{"formula": "LiNiP", "sg": "P4/nmm", "case": "on the lattice of LiBeP", "xc": "PBEsol", "D(E) averaged from about 0.2 eV below to about 0.2 eV above E_F [states/eV per atom]": 0.706}
{"formula": "HfVN2", "sg": "P-6m2", "xc": "rVV10", "D(E) averaged from about 0.2 eV below to about 0.2 eV above E_F [states/eV per atom]": 0.466}
{"formula": "La1 Pt1", "sg": "Cmcm, No. 63", "xc": "PBEsol", "D(E) averaged from about 0.2 eV below to about 0.2 eV above E_F [states/eV per atom]": 0.700, "mean carrier speed at the Fermi energy [10⁵ m/s]": 5.537, "Drude plasma energy ħω_p averaged over directions [eV]": 5.332, "bulk resistivity × MFP, directional mean [10⁻¹⁶ Ω m²]": 11.20}
{"formula": "Co1 Mn1 Sb4", "sg": "P2/m, No. 10", "case": "+1% strain applied along the [100] axis", "xc": "PBEsol", "D(E) averaged from about 0.2 eV below to about 0.2 eV above E_F [states/eV per atom]": 0.496, "spin polarization P close to the Fermi level [%]": -35.25, "highest spin magnetic moment among all atomic sites [μB]": 2.052, "energy relative to the unstrained structure [meV atom⁻¹]": 0.700, "σ (uniaxial, tension positive) [GPa]": 1.140}
{"formula": "TaNbSiGe", "sg": "Pmm2", "xc": "PBE", "D(E) averaged from about 0.2 eV below to about 0.2 eV above E_F [states/eV per atom]": 0.373}
{"formula": "MoVS4", "sg": "P-6m2", "case": "+2% biaxial strain in the (0001) plane", "xc": "rev-vdW-DF2", "D(E) averaged from about 0.2 eV below to about 0.2 eV above E_F [states/eV per atom]": 0.326, "spin polarization P close to the Fermi level [%]": -46.96, "highest spin magnetic moment among all atomic sites [μB]": 0.719, "energy relative to the unstrained structure [meV atom⁻¹]": 10.09, "average in-plane stress (tensile positive) [GPa]": 4.673}
{"formula": "La1 Sb1", "sg": "Fm-3m, No. 225", "case": "at the lattice parameters of YSb", "xc": "r2SCAN", "D(E) averaged from about 0.2 eV below to about 0.2 eV above E_F [states/eV per atom]": 0.124}
{"formula": "Ni1 Pd1 Zn2", "sg": "P4/mmm, No. 123", "case": "+0.8% strain applied along the [110] axis", "xc": "PBEsol", "D(E) averaged from about 0.2 eV below to about 0.2 eV above E_F [states/eV per atom]": 0.404, "mean carrier speed at the Fermi energy [10⁵ m/s]": 5.900}
{"formula": "B2 WMo", "xc": "TPSS", "D(E) averaged from about 0.2 eV below to about 0.2 eV above E_F [states/eV per atom]": 0.519, "mean carrier speed at the Fermi energy [10⁵ m/s]": 6.290}
{"formula": "Ge2 Si2 Ta1 Ti3", "sg": "Pmmm, No. 47", "case": "under biaxial strain of -1.5% in the (100) plane", "xc": "PBE", "remark": "doubtful: the average over energy may be far from the value at the Fermi level itself, and can even change the other way", "D(E) averaged from about 0.2 eV below to about 0.2 eV above E_F [states/eV per atom]": 0.601}
{"formula": "Mo1 S2 Se2 Sn1", "sg": "P3m1, No. 156", "case": "under biaxial strain of +1.6% in the (0001) plane", "xc": "LDA (VWN)", "D(E) averaged from about 0.2 eV below to about 0.2 eV above E_F [states/eV per atom]": 0.250}
{"formula": "LiLaAg2", "sg": "P4/mmm", "case": "+0.8% uniaxial strain along [110]", "xc": "PBE", "D(E) averaged from about 0.2 eV below to about 0.2 eV above E_F [states/eV per atom]": 0.688, "mean carrier speed at the Fermi energy [10⁵ m/s]": 5.006, "energy relative to the unstrained structure [meV atom⁻¹]": 0.066, "σ (uniaxial, tension positive) [GPa]": 0.170}
{"formula": "C2 Sc1 Ta1", "sg": "R-3m, No. 166", "case": "under biaxial strain of -0.8% in the (0001) plane", "xc": "r2SCAN", "D(E) averaged from about 0.2 eV below to about 0.2 eV above E_F [states/eV per atom]": 0.124, "energy relative to the unstrained structure [meV atom⁻¹]": 2.570, "average in-plane stress (tensile positive) [GPa]": -4.573}
{"formula": "NbMoS3Se", "case": "sheet", "xc": "WC", "D(E) averaged from about 0.2 eV below to about 0.2 eV above E_F [states/eV per atom]": 0.581}
{"formula": "Li1 Pd7", "sg": "Fm-3m, No. 225", "xc": "LAK", "remark": "doubtful", "D(E) averaged from about 0.2 eV below to about 0.2 eV above E_F [states/eV per atom]": 1.220}
{"formula": "Ag1 Cr1 Se1 Te1", "sg": "R3m, No. 160", "case": "+3% equibiaxial strain in (0001), other strain components zero", "xc": "optB88-vdW", "D(E) averaged from about 0.2 eV below to about 0.2 eV above E_F [states/eV per atom]": 0.496, "mean carrier speed at the Fermi energy [10⁵ m/s]": 3.144, "spin polarization P close to the Fermi level [%]": 99.59, "highest spin magnetic moment among all atomic sites [μB]": 3.224, "energy relative to the unstrained structure [meV atom⁻¹]": 16.11, "average in-plane stress (tensile positive) [GPa]": 2.926}
{"formula": "Ge5 Mo3 Sn2", "sg": "I-4m2, No. 119", "xc": "PBE", "D(E) averaged from about 0.2 eV below to about 0.2 eV above E_F [states/eV per atom]": 0.801}
{"formula": "Ag1 Au3 Sb1", "sg": "P2/m, No. 10", "case": "at the lattice parameters of Au₃InSb", "xc": "PBEsol", "D(E) averaged from about 0.2 eV below to about 0.2 eV above E_F [states/eV per atom]": 0.365}
{"formula": "Al1 Zn1", "sg": "Pm-3m, No. 221", "case": "at the lattice parameters of ZnRh", "xc": "LDA", "D(E) averaged from about 0.2 eV below to about 0.2 eV above E_F [states/eV per atom]": 0.302, "mean carrier speed at the Fermi energy [10⁵ m/s]": 16.19, "elastic tensor component C11 [GPa]": 131.7, "elastic tensor component C12 [GPa]": 188.5, "elastic tensor component C44 [GPa]": 76.00}
{"formula": "Ca1 Cr1 O6 Y2", "sg": "R-3, No. 148", "case": "under biaxial strain of -2% in the (0001) plane", "xc": "PBEsol", "D(E) averaged from about 0.2 eV below to about 0.2 eV above E_F [states/eV per atom]": 0.559, "spin polarization P close to the Fermi level [%]": 100, "highest spin magnetic moment among all atomic sites [μB]": 1.848, "energy relative to the unstrained structure [meV atom⁻¹]": 11.65, "average in-plane stress (tensile positive) [GPa]": -7.439}
{"formula": "C2 Co3 Mg2 Pt3", "sg": "P-4m2, No. 115", "xc": "PBEsol", "D(E) averaged from about 0.2 eV below to about 0.2 eV above E_F [states/eV per atom]": 0.787, "spin polarization P close to the Fermi level [%]": -12.81, "highest spin magnetic moment among all atomic sites [μB]": 1.102}
{"formula": "Ge3 Pd1 Pt5", "sg": "Amm2, No. 38", "case": "at 12 gigapascals", "xc": "PBEsol", "D(E) averaged from about 0.2 eV below to about 0.2 eV above E_F [states/eV per atom]": 0.213}
{"formula": "Ge2 Pb1 Si1", "sg": "P-4m2, No. 115", "case": "under +1.5% shear between [100] and [001]", "xc": "PBEsol", "D(E) averaged from about 0.2 eV below to about 0.2 eV above E_F [states/eV per atom]": 0.091, "energy relative to the unstrained structure [meV atom⁻¹]": 0.638, "shear stress component [GPa]": 0.532}
{"formula": "millerite (NiS)", "sg": "R3m, No. 160", "xc": "optB86b-vdW", "D(E) averaged from about 0.2 eV below to about 0.2 eV above E_F [states/eV per atom]": 0.507}
{"formula": "C1 Si1 Ta2", "sg": "R-3m, No. 166", "xc": "r2SCAN", "D(E) averaged from about 0.2 eV below to about 0.2 eV above E_F [states/eV per atom]": 0.633, "mean carrier speed at the Fermi energy [10⁵ m/s]": 5.319}
{"formula": "Ru3 Sb1", "sg": "Pmmn, No. 59", "xc": "AM05", "D(E) averaged from about 0.2 eV below to about 0.2 eV above E_F [states/eV per atom]": 0.984}
{"formula": "Hg5 Sn1", "sg": "R32, No. 155", "case": "+3% strain applied along the [0001] axis", "xc": "PBE", "D(E) averaged from about 0.2 eV below to about 0.2 eV above E_F [states/eV per atom]": 0.349}
{"formula": "Pb1 S2 Te2 W1", "sg": "P3m1, No. 156", "xc": "LDA", "D(E) averaged from about 0.2 eV below to about 0.2 eV above E_F [states/eV per atom]": 0.545}
{"formula": "Mo1 Si6 W2", "sg": "C2/m, No. 12", "case": "under biaxial strain of +1% in the (010) plane", "xc": "r2SCAN", "D(E) averaged from about 0.2 eV below to about 0.2 eV above E_F [states/eV per atom]": 0.075, "energy relative to the unstrained structure [meV atom⁻¹]": 4.511, "average in-plane stress (tensile positive) [GPa]": 5.291}
{"formula": "HfTi2N3", "sg": "Immm", "case": "+1.2% uniaxial strain along [100]", "xc": "PBE", "D(E) averaged from about 0.2 eV below to about 0.2 eV above E_F [states/eV per atom]": 0.420, "energy relative to the unstrained structure [meV atom⁻¹]": 1.773, "σ (uniaxial, tension positive) [GPa]": 4.777}
{"formula": "H1 P1 Zn2", "sg": "P-6m2, No. 187", "case": "at 6 gigapascals", "xc": "PBEsol+SOC", "D(E) averaged from about 0.2 eV below to about 0.2 eV above E_F [states/eV per atom]": 0.073}
{"formula": "Co3 Pd1", "sg": "R-3m, No. 166", "case": "under biaxial strain of -1.5% in the (0001) plane", "xc": "PBE", "D(E) averaged from about 0.2 eV below to about 0.2 eV above E_F [states/eV per atom]": 1.136, "mean carrier speed at the Fermi energy [10⁵ m/s]": 2.961, "spin polarization P close to the Fermi level [%]": -70.47, "highest spin magnetic moment among all atomic sites [μB]": 1.757, "average in-plane stress (tensile positive) [GPa]": -6.444}